compound; symmetry; case; method; result
Fe₅Co; Cmmm; -; DFT-r2SCAN; "mass per unit volume 8.124 g cm⁻³; average nearest-neighbor distance 2.449 Å; lattice parameter along the a axis 4.015 Å; unit-cell edge length b 8.588 Å; c-axis length 4.009 Å; average Co-site bond length (8 nearest neighbors) 2.451 Å"
MgZr₂Rh; P4mm; under 1.5 GPa pressure; HISS; "density of states within about 0.2 eV of the Fermi energy 0.373 states/eV per atom; ⟨vF⟩ 4.838 10⁵ m/s"